crystal, space group, case, theory, remark, result
W, "Pm-3n, cubic", interstitial iron diffusion, PBEsol on r2SCAN geometries, the same calculation in r2SCAN missed its lab check, energy of the highest saddle above the substitutional guest 4.94 eV
a single Ta adatom at a close-packed step of Rh(100), -, -, transition-state theory on RPBE with PBEsol's prefactor, the same calculation in r2SCAN+rVV10 missed its lab check on barriers, rate per path of hopping on the terrace (25 °C) 1e-10 s⁻¹; rate per path of hopping on the terrace (100 °C) 3.1e-06 s⁻¹; rate per path of hopping on the terrace (250 °C) 0.40 s⁻¹; rate per path of hopping on the terrace (400 °C) 270 s⁻¹